## TaTiN₂ (P-3m1, trigonal), (10-10) face, 5.1 Å film
r2SCAN+SOC results
remark: doubtful: it includes the strain energy of another functional's geometry
γ_surf: 1.99 J m-2

## InAlSb2 (R3m), (11-20) surface, 4.5 Å film
DFT (PBEsol) results
γ_surf: 0.44 J m-2

## D023 Al₃Zr (I4/mmm, tetragonal), (100) face, 10.0 Å film
PET-MAD-S 1.6 (machine-learned potential) results
γ_surf: 1.75 J m-2

## Ta₃CN₂ (Amm2, orthorhombic), (010) face, 9.2 Å film
PET-OMAD-S (machine-learned potential) results
γ_surf: 3.19 J m-2

## Ni₂CoFe (Pmm2, orthorhombic), (110) face, 8.1 Å film
MEAM (force field) results
γ_surf: 1.82 J m-2

## β-PtI2 (P21/c), (010) surface, 12.8 Å film
DFT (PBEsol) results
γ_surf: 0.45 J m-2

## C54 TiSi2 (Fddd), (001) surface, 12.7 Å film
vdW-DF-cx results
remark: doubtful: it includes the strain energy of another functional's geometry
γ_surf: 2.27 J m-2

## Ni₂PdCo (C2/m, monoclinic), (010) face, 5.2 Å film
DFT (PBE) results
γ_surf: 1.97 J m-2

## MoWGeSi₃ (Amm2, orthorhombic), (010) face, 4.6 Å film
DFT (PBE) results
γ_surf: 2.00 J m-2

## L12 PdFe₃ (Pm-3m, cubic), (111) face, 4.3 Å film
PET-OMat-S (machine-learned potential) results
γ_surf: 1.87 J m-2

## Mo₅Ti (P2/m, monoclinic), (100) face, 8.2 Å film
PET-OMat-S (machine-learned potential) results
γ_surf: 3.09 J m-2

## Bi₂Pt₂ScLu (R3m, rhombohedral), (11-20) face, 7.0 Å film
DFT (PBE) results
γ_surf: 1.00 J m-2

## half-Heusler TaFeSb (F-43m), (110) surface, 14.7 Å film
DFT (r2SCAN) results
remark: doubtful
γ_surf: 2.24 J m-2

## WMo (Cmmm), (100) surface, 9.5 Å film
PET-OMat-S (machine-learned potential) results
γ_surf: 3.53 J m-2

## zinc-blende BP, (110) face, 20.8 Å film
DFT (r2SCAN) results
γ_surf: 2.10 J m-2

## GaIn₂Sb₃ (I-4m2, tetragonal), (100) face, 9.0 Å film
PET-OMat-S+D3(BJ) (machine-learned potential) results
γ_surf: 0.56 J m-2

## TaV2Nb3N6 (P-62m), (10-10) surface, 8.7 Å film
DFT (PBE) results
γ_surf: 2.71 J m-2

## PtPd (C2/m), (100) surface, 4.6 Å film
DFT (PBE) results
γ_surf: 1.45 J m-2

## V₃S₄ (P6₃/m, hexagonal), (0001) face, 4.8 Å film
PET-OMat-S (machine-learned potential) results
γ_surf: 0.84 J m-2

## AlCo (R-3m, rhombohedral), (10-10) face, 4.6 Å film
DFT (r2SCAN) results
remark: doubtful: it includes the strain energy of another functional's geometry
γ_surf: 1.58 J m-2

## D019 Co₃Nb, (0001) face, 6.2 Å film
PET-OMat-S (machine-learned potential) results
γ_surf: 2.37 J m-2

## NbTaC₂ (P-6m2, hexagonal), (11-20) face, 9.1 Å film
DFT (PBEsol) results
γ_surf: 2.76 J m-2

## ZrGeTe₄ (Cmc2₁, orthorhombic), (110) face, 7.7 Å film
MACE-MPA-0 (machine-learned potential) results
γ_surf: 0.48 J m-2

## Pb2SSe (P4/nmm), (100) surface, 8.5 Å film
WC results
remark: doubtful: it includes the strain energy of another functional's geometry
γ_surf: 0.33 J m-2